Calculated properties

r2SCAN+rVV10 predicts that the reaction Hf(C2H5)3* + Cl* + C2H6(g) → Hf(C2H5)4* + HCl(g) at a top Hf atom (originally bonded to 4 O and 3 Cl) on Cl-covered monoclinic HfO2(-111), 9.2 Cl atoms/nm² (1.31 nm² cell) (remark: not checked against measurements; includes the strain of a crowded layer; may include a rearrangement of the surface) has a reaction energy of the ligand's uptake of 2.71 eV.
DFT (r2SCAN) gives Si on Ga's site next to interstitial O in InGaZnO4 in P2/m (Ga and Zn ordered in rows, charge -1, on the O site with 2 Ga at 1.89 to 1.90 Å and 2 Zn at 1.99 to 2.34 Å) a Bader charge of O (one atom 1.1 Å from the defect's centre) of -1.48 e, a Bader charge of O (one atom 1.3 Å from the defect's centre) of -1.44 e, a Bader charge of O (one atom 2.3 Å from the defect's centre) of -1.46 e, a Bader charge of O (one atom 2.4 Å from the defect's centre) of -1.47 e, a Bader charge of Ga (one atom 2.4 Å from the defect's centre) of 1.91 e and a Bader charge of Zn (one atom 2.5 Å from the defect's centre) of 1.35 e.
harmonic transition-state theory on RPBE//rev-vdW-DF2 gives the reaction Ru(dmbd)(CO)3* + O* → Ru(CH3C(CH2)C(CH2)CH2)(CO)3* + OH* on Ru(10-15) (dmbd: 2,3-dimethylbutadiene) (remark: the barrier may be too low, as DFT didn't follow the whole path; a much lower path may exist) a log10 of the forward rate constant in s⁻¹ (200 °C, per site at unit coverages) of -14.3, a log10 of the forward rate constant in s⁻¹ (300 °C, per site at unit coverages) of -9.5, a log10 of the forward rate constant in s⁻¹ (400 °C, per site at unit coverages) of -6.2 and a log10 of the backward rate constant in s⁻¹ (300 °C, per site at unit coverages) of -11.1.
DFT (r2SCAN) predicts that As on Si's site in α-quartz SiO2 in P3221 (net spin 0 μB at charge +1 and 1 μB at charge 0) (remark: one charge is never the lowest (negative U)) has a mass-weighted displacement ΔQ between the charge states (+1/0) of 5.16 amu^½ Å and a largest displacement of an atom between the charge states (+1/0) of 0.56 Å.
rev-vdW-DF2//r2SCAN+rVV10 predicts that AlCl3 adsorbed on GaN(10-10), with one F on each top Ga and one H on each top N (coverage 1.01 per nm², intact) (remark: not checked against measurements; counts from the monomer, though the vapour can be largely dimers; at best metastable, as a reacted form is lower in r2SCAN+rVV10) has an adsorption energy (negative if bound) of -1.39 eV.
PBEsol ΔSCF on r2SCAN+rVV10 geometries gives a C atom (bonded to 3 H and In; one of 3 alike) of intact adsorbed InMe3 on NH2- and H-passivated Si(100)-2×1 (one of each per dimer, NH2 lining one side of the row and H the other) (coverage 0.85 per nm²) (remark: its lab check passed, but had no case like this) a core-level C 1s binding energy (from the vacuum level of the adsorbate-free surface, calibrated to one measured line) of 287.42 eV.
harmonic transition-state theory on optB88-vdW//rev-vdW-DF2 predicts that breakdown of W(CH3)Br4 already adsorbed on tungsten (110) into WBr4* and CH3* (remark: the same calculation in rev-vdW-DF2 missed its lab check on barriers; the saddle has no imaginary mode on a rigid slab; a reactant or product has no intact minimum; further bonds break past the saddle) has a log10 of the backward rate constant in s⁻¹ (300 °C, per site at unit coverages) of 4.8.
r2SCAN+rVV10 gives RuO4 adsorbed on amorphous Si3N4 with 4.3 NH2 and 4.3 NH per nm² (coverage 0.86 per nm², intact) (remark: a lower magnetic state wasn't used; one small patch, and a learned potential made the glass; the surface is metastable, as it has a lower form; a bond of the surface opens) a shortest bond from adsorbate Ru to surface N of 2.36 Å, a shortest bond from adsorbate O to surface Si of 1.66 Å, a shortest bond from adsorbate O to surface N of 1.42 Å, a shortest hydrogen bond (N-H···O, from the surface's H to the acceptor) of 1.97 Å and a largest change in Ru-O bond length on adsorption of 0.273 Å.